Crystal & Case & Method & Distance between the central Al atom and a coordinating Cl atom [Å] & Distance between the central Al atom and a coordinating N atom [Å] & Bond angle ∠(Cl–Al–Cl) [deg] & θ(Cl–Al–N) [deg] & Bond angle ∠(N–Al–N) [deg] \\
\hline
gaseous AlCl2(Me-amd) & name: dichloro(N,N'-dimethylacetamidinato)aluminium & ωB97X-D3(BJ) & 2.107 & 1.899 & 115 & 116 & 70 \\